Calculations on tetragonal AlCuNi (110) (No. 107) (6.2 Å thin film) with PBEsol yield a ⟨d_NN⟩ of 2.421 angstrom, a vertical distance between the film's topmost and bottommost nuclei of 4.292 angstrom and a min. internuclear distance of 2.350 angstrom.
Calculations on rhombohedral ordered In0.6Ga0.4P0.4As0.6 (11-20) (No. 160) (8.4 Å thin film) with PBE yield a ⟨d_NN⟩ of 2.490 angstrom, a vertical distance between the film's topmost and bottommost nuclei of 7.229 angstrom and a min. internuclear distance of 2.346 angstrom.
Calculations on hexagonal AuYGe (11-20) (No. 186) (4.5 Å thin film) with PBE yield a ⟨d_NN⟩ of 2.776 angstrom, a vertical distance between the film's topmost and bottommost nuclei of 2.528 angstrom and a min. internuclear distance of 2.695 angstrom.
With r2SCAN, we obtain for tetragonal ordered PbSe0.5Te0.5 (110) (No. 99) (6.3 Å thin film) a ⟨d_NN⟩ of 2.885 angstrom, a vertical distance between the film's topmost and bottommost nuclei of 3.370 angstrom and a min. internuclear distance of 2.781 angstrom.
With PBEsol, we obtain for orthorhombic Zr4CN (010) (No. 65) (15.3 Å thin film) a ⟨d_NN⟩ of 2.250 angstrom, a vertical distance between the film's topmost and bottommost nuclei of 14.37 angstrom and a min. internuclear distance of 2.199 angstrom.
Calculations on rhombohedral TaHfSi2 (11-20) (No. 166) (7.3 Å thin film) with PBEsol yield a ⟨d_NN⟩ of 2.526 angstrom, a vertical distance between the film's topmost and bottommost nuclei of 6.072 angstrom and a min. internuclear distance of 2.430 angstrom.
With PBE, we obtain for the (001) surface of PdSi (P4/nmm) (20.1 Å film) a ⟨d_NN⟩ of 2.466 angstrom, a vertical distance between the film's topmost and bottommost nuclei of 18.28 angstrom and a min. internuclear distance of 2.384 angstrom.
Calculations on monoclinic Al5Ni2 (110) (No. 12) (10.6 Å thin film) with PBEsol yield a ⟨d_NN⟩ of 2.430 angstrom, a vertical distance between the film's topmost and bottommost nuclei of 9.490 angstrom and a min. internuclear distance of 2.375 angstrom.